## LiZnF3 in Cmcm, at 8 GPa
PBE results
largest F–ligand distance in the first coordination shell: 2.051 Å
relative volume change: -9.960 %